Computed values

Crystal & System & Method & Remark & BDE at 0 K [eV] \\
\hline
TiCl + NH$_2$ dissociation channel of the isolated TiCl(NH$_2$) molecule & - & CCSD(T)//ωB97X-D3(BJ) & not checked against measurements & 4.20 \\
the gas-phase dissociation FeCpEt(CO) → FeEt(CO) + Cp & - & B2GP-PLYP-D3(BJ)//ωB97X-D3(BJ) & not checked against measurements; a ground state's spin is unsure; spin-contaminated & 3.61 \\
removal of one chlorine atom from an isolated IrClBr$_2$ molecule to leave IrBr$_2$ & - & CCSD(T)//ωB97X-D3(BJ) & not checked against measurements & 2.49 \\
gas-phase dissociation HfCpCl2 → HfCpCl + Cl & - & CCSD(T)//ωB97X-D3(BJ) & not checked against measurements; a ground state's spin is unsure & 5.21 \\
removal of one oxygen atom from an isolated ReO$_3$Cl molecule to leave ReO$_2$Cl & - & B2GP-PLYP-D3(BJ)//ωB97X-D3(BJ) & not checked against measurements & 6.15 \\
removal of one chlorine atom from an isolated WO$_2$Cl molecule to leave WO$_2$ & - & ωB97M-V//ωB97X-D3(BJ) & not checked against measurements; spin-contaminated & 4.85 \\
the gas-phase dissociation BH2(OEt) → BH(OEt) + H & - & PBE0-D3(BJ)//ωB97X-D3(BJ) & not checked against measurements & 4.25 \\
gas-phase dissociation SiEt2Cl → SiEtCl + C2H5 & - & B2GP-PLYP-D3(BJ)//ωB97X-D3(BJ) & not checked against measurements & 2.24 \\
gas-phase dissociation NMe2Pr → (CH3)2NCH2CH2 + CH3 & parent molecule: N,N-dimethylpropylamine & r2SCAN-D4//ωB97X-D3(BJ) & not checked against measurements & 3.38 \\
the gas-phase dissociation WOBr4 → WOBr3 + Br & - & CCSD(T)//ωB97X-D3(BJ) & not checked against measurements; some of this molecule's thresholds have a large triples correction & 2.06 \\
gas-phase RuF2Cl fragmenting into RuF2 and atomic chlorine & - & CCSD(T)//ωB97X-D3(BJ) & not checked against measurements & 2.35 \\
gas-phase dissociation ScCl3(NCMe) → ScCl2(NCMe) + Cl & NCMe: acetonitrile & B2GP-PLYP-D3(BJ)//ωB97X-D3(BJ) & not checked against measurements & 5.11 \\